Simulation summary

crystal	space group	theory	result
InTl₂Sb	P4/nmm, #129	r²SCAN	formation enthalpy -0.01 eV atom⁻¹
lead orthovanadate	P1̄, #2	r²SCAN	ρ_calc 7.06 g/cc; energy relative to the most stable decomposition products -2 meV per atom; E_coh per atom 5.19 eV atom⁻¹
Y3B2	P-6m2	r²SCAN	ρ_calc 4.78 g/cc; energy relative to the most stable decomposition products 59 meV per atom; E_coh per atom 5.27 eV atom⁻¹; D(EF) 0.59 per eV per atom
Co₂YB₂C	I4/mmm, #139	PBEsol	volume 10.4 Å³ per atom
shandite-type Pb₂Pd₃Se₂	-	r²SCAN+rVV10	total solar absorptance of a smooth, flat surface 50 %; plasmonic quality factor −ε1/ε2 at 1064 nm 0.00; optical reflectivity at a wavelength of 1064 nm 51 %; light transmittance τv of a layer of thickness 10 nm under daylight illumination 25 %; absolute reflectance anisotropy between polarizations at 1064 nm 3 points; ratio of the second-largest to the largest principal plasma energy 0.95
Ag2HgI4	I-42m	r²SCAN+rVV10	net magnetic moment μ 0.00 μ_B/atom
Co₂FeGdB₂	Cmmm, #65	r²SCAN	shear modulus G 117.3 GPa; modulus of elasticity in tension 289 GPa
ScSr₂HO₃	I4mm, #107	r²SCAN	formation enthalpy -2.81 eV atom⁻¹